When MoZr2TaP4 (#25) is calculated with r²SCAN+D3(BJ)-ATM, the E_f is -1.1 eV atom⁻¹. When normal spinel In2MgO4 is calculated with PBEsol+D3(BJ), the E_f is -2.0 eV atom⁻¹.